| Crystal | Case | Theory | Remark | Result |
|---|---|---|---|---|
| bare Ru(0001) | reaction HfCp(NMe2)3 → C11H22HfN3* + H* (by C-H scission; HfCp(NMe2)3 = (cyclopentadienyl)tris(dimethylamido)hafnium) at a full inhibitor layer of ethanethiol (bound by EtSH → C2H5S* + ½ H2; 6.3 per nm²), less one molecule per cell,, 1.57 nm² cell | r2SCAN+rVV10 | an unconfirmed saddle; the inhibitors move aside, over an unknown barrier | d(C–H) of the reacting pair at the TS 2.06 Å; d(H–Ru) of the reacting pair at the TS 3.42 Å; d(C–Ru) of the reacting pair at the TS 3.80 Å |
| W(110) (clean surface) | reaction HfCp(NMe2)3 → C11H22HfN3* + H* (by C-H scission; HfCp(NMe2)3 = (cyclopentadienyl)tris(dimethylamido)hafnium) at a full inhibitor layer of CF3COOH (bound by CF3COOH → C2OF3* + O* + ½ H2; 3.4 per nm²), less one molecule per cell,, 1.48 nm² cell | r2SCAN+rVV10 | - | d(C–H) of the reacting pair at the TS 1.45 Å; d(H–W) of the reacting pair at the TS 2.01 Å; d(C–W) of the reacting pair at the TS 3.05 Å |
| Cu(111) (clean surface) | reaction HfCp(NMe2)3 → C11H22HfN3* + H* (by C-H scission; HfCp(NMe2)3 = (cyclopentadienyl)tris(dimethylamido)hafnium) at a full inhibitor layer of trichloro(propyl)silane (bound by Si(nPr)Cl3 → SiC3H7Cl2* + Cl*; 2.0 per nm²), less one molecule per cell,, 1.48 nm² cell | r2SCAN+rVV10 | an unconfirmed saddle; the inhibitors move aside, over an unknown barrier | d(C–H) of the reacting pair at the TS 1.69 Å; d(H–Cu) of the reacting pair at the TS 1.73 Å; d(C–Cu) of the reacting pair at the TS 2.81 Å |
| bare Mo(110) | reaction MoCp2H2 → C10H11Mo* + H* (by C-H scission; MoCp2H2 = bis(cyclopentadienyl)dihydridomolybdenum) at a full inhibitor layer of bis(dimethylamino)dimethylsilane (bound by SiMe2(NMe2)2 → SiC6H17N2* + ½ H2; 2.0 per nm²), 1.54 nm² cell | r2SCAN+rVV10 | the inhibitors move aside, over an unknown barrier | d(C–H) of the reacting pair at the TS 1.49 Å; d(H–Mo) of the reacting pair at the TS 1.82 Å; d(C–Mo) of the reacting pair at the TS 2.21 Å |
| bare Co(0001) | reaction CoCp2 → C10H9Co* + H* (by C-H scission; CoCp2 = bis(cyclopentadienyl)cobalt) at a full inhibitor layer of (dimethylamino)trimethylsilane (bound by SiMe3(NMe2) → SiC5H14N* + ½ H2; 2.0 per nm²), 1.47 nm² cell | r2SCAN+rVV10 | the inhibitors move aside, over an unknown barrier | d(C–H) of the reacting pair at the TS 1.46 Å; d(H–Co) of the reacting pair at the TS 1.58 Å; d(C–Co) of the reacting pair at the TS 1.94 Å |